{"compound": "ordered Zn2Hf0.125Ti0.875O4", "space_group": "C2/m, monoclinic", "method": "r2SCANh", "formation energy [eV atom⁻¹]": -2.4}